compound & space group & system & functional & remark & result \\
\hline
Ba4AgIn & P4/mmm & Cu substituting for Ag, 1 in 4 & PET-OMAD-S (machine-learned potential) & - & ΔE_sub 0.64 eV \\
La2Rh3Ge (lanthanum rhodium germanide) & P6_3/mmc & point defect Sb_Ge, 1/6 substitution & vdW-DF2 & - & density of states within about 0.4 eV of the Fermi energy 0.685 states/eV per atom \\
Ba2SrGaO & P4/mmm & - & DFT-PBEsol & - & elastic stiffness coefficient c33 71.99 GPa; elastic stiffness coefficient c44 23.37 GPa; Poisson's ratio from the Hill-averaged bulk and shear moduli 0.260; longitudinal wave velocity of the polycrystalline aggregate 3.644 km s⁻¹; transverse wave speed c_T in a polycrystalline solid 2.076 km s⁻¹; θ_D from elastic constants 223.3 K \\
Ti2Sn3Se10 (titanium tin selenide) & P-1 & - & rVV10 & - & lattice parameter a 3.778 angstrom; b-axis length 9.050 angstrom; cell length c 11.91 angstrom \\
Ti3Ta3C4Si2 & P-3m1 & neutral C interstitial, 48-atom cell & DFT-PBEsol & - & density of states within about 0.4 eV of the Fermi energy 0.320 states/eV per atom \\
NaMg2InSe4 (sodium magnesium indium selenide) & I-42m & point defect Ga_In, 1/5 substitution & HISS & - & theoretical largest spacing between adjacent energy levels near the Fermi level 3.445 eV; theoretical ε(lowest unoccupied) − ε(highest occupied) 3.445 eV \\
Pb2CdSe3 (lead cadmium selenide) & P-3m1 & (10-10)-oriented surface, d_slab = 3.6 Å & vdW-DF-C09 & - & valence band maximum below the vacuum level 4.40 eV \\
Cs5F4Cl(100) surface & C2/m & d_slab = 12.5 Å & EV93 & - & E_vac − E_CBM 1.06 eV \\
CaPS3 & C2/m & 2D form, 1-layer & MS-B86bl & doubtful: it includes the strain energy of another functional's geometry & formation energy from the elements -1.05 eV/atom \\
Sr2HfBiO6 & P21/c & (010) surface, 11.9 Å film & r2SCAN+rVV10 & - & valence band maximum below the vacuum level 5.41 eV \\
VTe2 (vanadium telluride) & R3m & - & r2SCAN+D3(BJ) & - & formation energy from the elements -0.40 eV/atom \\
Ni4Br5Cl3 & P1 & - & DFT (LDA) & - & theoretical bandgap 0.00 eV \\
Zn2SeO3 & Pn-3m & - & DFT-PBEsol & - & formation energy from the elements -0.01 eV/atom \\
Ti3AlC & Pm-3m & Ge substituting for Ti, 1 in 24 & AM05 & - & density of states within about 0.4 eV of the Fermi energy 0.697 states/eV per atom \\
intermetallic AgCu6 & R-3 & neutral point defect Cu_Ag, Cu-rich limit, 28-atom supercell & DFT-HSE06 & doubtful: it includes the strain energy of another functional's geometry & E_form -0.03 eV \\
intermetallic Sc5IrNi4(110) surface & P4/mmm & d_slab = 4.4 Å & vdW-DF2 & - & E_vac − E_F 3.60 eV \\
intermetallic Ti2IrAl3 & P6_3/mmc & neutral point defect V_Ti, 36-atom supercell, referenced to the pure elements & DFT-r2SCAN & - & E_form 3.06 eV \\
TiBr2I & Cmcm & - & DFT-HSE06 & - & maximum site-projected spin moment 0.219 μ_B \\
intermetallic Ni2AuCu8 & - & film with its surfaces parallel to the (001) planes, around 11 Å in thickness, indices relative to the ordered structure's axes & DFT-r2SCAN & - & E_vac − E_F 4.44 eV \\
intermetallic RuIr3Co2 & P-1 & - & DFT-r2SCAN & not the ground state; doubtful & atomic volume 13.2 Å³/atom \\
ZrSn3Se8 & P-1 & Cl substituting for Se (site 1 of 4), 1 in 16 & PET-OMat-S (machine-learned potential) & doubtful: it includes the strain energy of another functional's geometry & ΔE_sub -1.39 eV \\
Li2S & Pnma & (010) surface, 3.8 Å film & rSCAN & - & E_vac − E_CBM 1.55 eV \\
intermetallic Mg2NiAu4 & I4/mmm & neutral point defect Ni_Au, 28-atom supercell, referenced to the pure elements & DFT-r2SCAN & - & E_form 0.70 eV \\
intermetallic Co2ZnAl3(101) surface & P4/mmm & d_slab = 8.2 Å & DFT-HSE06 & doubtful & E_vac − E_F 4.10 eV \\